## α-cristobalite SiO₂(101) with a single-silanol surface concentration of 4.9 × 10¹⁴ cm⁻², reaction O-H* + SiCl4 + NH3 → O-SiCl3* + NH3·HCl (first ligand exchange), 1.63 nm² cell
transition-state theory on HSE06-D3(BJ)//r2SCAN+rVV10 with a ωB97M-V cluster correction results
remark: r2SCAN+rVV10 missed its lab check on barriers
log10 of the first-order rate constant in s⁻¹ for barrier crossing from the adsorbed state at 100 °C: 6.6
log10 of the first-order rate constant in s⁻¹ for barrier crossing from the adsorbed state at 200 °C: 7.5
log10 of the first-order rate constant in s⁻¹ for barrier crossing from the adsorbed state at 300 °C: 8.1
log10 of the first-order rate constant in s⁻¹ for barrier crossing from the adsorbed state at 400 °C: 8.5